DFT results

| Crystal | Symmetry | System | Theory | Remark | Result | measured |
|---|---|---|---|---|---|---|
| InNiCoSb(100) slab | #4 | film thickness 9.7 Å | MACE-MPA-0 (machine-learned potential) | - | specific surface energy 0.56 J m-2 | - |
| CrMo₃Hf₂ | #166 | neutral Cr antisite on the Mo site, 24-atom simulation cell, with respect to the elemental phases | HSE06 | doubtful: it includes the strain energy of another functional's geometry | defect formation enthalpy ΔHf 1.43 eV | - |
| Zr6N5 | C2/m | - | PET-MAD-S 1.6 (machine-learned potential) | - | enthalpy of formation -1.88 eV atom⁻¹ | - |
| HfTaVSi6 | P2 | Ga substituting for Si (next to 1 Hf, 5 Si, 1 Ta and 3 V), 1 in 24 | OFR2 | doubtful: it includes the strain energy of another functional's geometry | substitutional energy 0.38 eV | - |
| PtAs(101̄0) slab | #194 | film thickness 10.1 Å | r²SCAN+D3(BJ) | doubtful | electronic density of states near the Fermi level (within about 0.2 eV) 0.542 states/eV per atom | - |
| Ga₃Ti₄ | #65 | - | HSE06 | - | electronic density of states near the Fermi level (within about 0.4 eV) 0.350 states/eV per atom | - |
| Ga₂Os(001) slab | #70 | film thickness 10.9 Å | HSE06 | - | calculated Eg 0.00 eV | - |
| NiSrF₆(112̄0) slab | #166 | film thickness 7.1 Å | HSE06 | - | calculated Eg 4.23 eV | - |
| 2H delafossite silver aluminate | - | Nb replacing Al, 1 in every 8 substituted | r²SCAN | - | substitutional energy 3.38 eV | - |
| Zn₄Cd₂S₃Te₃ | #156 | neutral S vacancy (next to 4 Zn), 48-atom simulation cell, with respect to the elemental phases | r²SCAN+D3(BJ)-ATM+SOC | doubtful: it includes the strain energy of another functional's geometry | defect formation enthalpy ΔHf 3.66 eV | - |
| GaNiTi₄N₂(112̄0) slab | #187 | film thickness 7.4 Å | HSE06 | - | electronic density of states near the Fermi level (within about 0.2 eV) 0.423 states/eV per atom | - |
| IrV₂Ti | #216 | - | MS-B86bl | doubtful: it includes the strain energy of another functional's geometry | enthalpy of formation -0.53 eV atom⁻¹ | - |
| rutile TiO2 | P42/mnm | (001) surface, 5.9 Å film | LDA | doubtful: it includes the strain energy of another functional's geometry | specific surface energy 1.47 J m-2 | TiO2 (rutile, P42/mnm): mean surface energy 2.2 J/m² (surface enthalpy) |
| Mo₂W₃S₆Se₄ | #8 | 2D sheet, 1L | r²SCAN+D3(BJ) | - | cleavage energy Ecl 0.46 J m-2 | - |
| In₅Zn₂Zr₄ | #10 | Hg replacing Zn, with 25% mercury | SOGGA | - | electronic density of states near the Fermi level (within about 0.4 eV) 0.506 states/eV per atom | - |
| Co3Si | Cmcm | (110) surface, 14.2 Å film | PBEsol | - | magnetic moment 0.76 μB per atom | - |
| potassium silver carbonate | #73 | F replacing O (4-fold site), 1 in every 12 substituted | DD-r²SCANH | doubtful: a hybrid seldom loses a moment, so this one has probably kept a false state from its start | calculated largest energy gap near the Fermi level 2.796 eV; calculated gap between the highest occupied and lowest unoccupied levels 0.000 eV; total magnetization of the cell 0.000 μ_B; largest local spin magnetic moment μ_spin 0.000 μ_B | - |
| TaLaBa₂O₆ | #12 | Sr replacing La, 1 in every 4 substituted | r²SCAN | - | total magnetization of the cell 1 μ_B; largest local spin magnetic moment μ_spin 0.068 μ_B | - |
| Zn₃SSeTe | #44 | - | PBEsol | - | lowest optical-branch frequency at the BZ center (negative for an imaginary mode) 55.27 cm⁻¹ | - |
| La2Ir4Sn3Ge | P-4m2 | neutral Sn vacancy (4-fold site), 30-atom cell, from the pure elements | r²SCAN+SOC | doubtful: it includes the strain energy of another functional's geometry | defect formation enthalpy ΔHf 0.93 eV | - |
| GaAl₂Co₃Mn₃Ta₃ | #44 | - | PBEsol | - | enthalpy of formation -0.38 eV atom⁻¹ | - |
| ordered Hf₀.₅Ti₀.₅S | #44 | - | LDA | - | electronic density of states near the Fermi level (within about 0.4 eV) 0.253 states/eV per atom | - |
| Ti₂In₂O₇(110) slab | #12 | film thickness 5.2 Å | WC | - | electron affinity 4.10 eV | - |
| Al₆P₅Sb | #5 | neutral P antisite on the Al site (site 2 of 3), 36-atom supercell | DD-r²SCANH | - | calculated largest energy gap near the Fermi level 1.076 eV; calculated gap between the highest occupied and lowest unoccupied levels 0.789 eV | - |
| Ga₃ZnY₄(010) slab | #44 | film thickness 4.3 Å | r²SCAN | - | average distance from each atom to its closest neighbor 2.713 angstrom; slab thickness between the outermost nuclei 2.945 angstrom; shortest interatomic distance d_min 2.527 angstrom | - |
| Ge7Si2C3 | Cm | neutral Si vacancy (site 2 of 2), 36-atom cell, from the pure elements | HSE06 | doubtful: it includes the strain energy of another functional's geometry | defect formation enthalpy ΔHf 1.80 eV | - |
| Fr3IrF6 | Fm-3m | neutral Ir interstitial, 30-atom cell | r²SCAN+D3(BJ) | doubtful: differences from other cells or methods may come from unequal k-meshes, smearings or other settings | largest local spin magnetic moment μ_spin 0.703 μ_B | - |
| BiInMg(001) slab | #62 | film thickness 12.8 Å | HSE06 | - | electronic density of states near the Fermi level (within about 0.2 eV) 0.193 states/eV per atom | - |
| Zn₄Pt₂La₃ | #12 | neutral O in an interstitial position, 27-atom supercell | r²SCAN | - | electronic density of states near the Fermi level (within about 0.4 eV) 0.619 states/eV per atom | - |
| In₂Sr₃As₄ | #12 | - | SevenNet-l3i5 (machine-learned potential) | without LO-TO splitting | maximum zone-center phonon frequency (no LO-TO splitting) 189 cm⁻¹ | - |
| YPdAuAg | I-4m2 | neutral Y vacancy, 32-atom cell, from the pure elements | TM | doubtful: it includes the strain energy of another functional's geometry | defect formation enthalpy ΔHf 3.41 eV | - |
| Ti8PbO9 | R3m | far pair | GFN1-xTB (tight binding) | - | electronic density of states near the Fermi level (within about 0.4 eV) 1.774 states/eV per atom | - |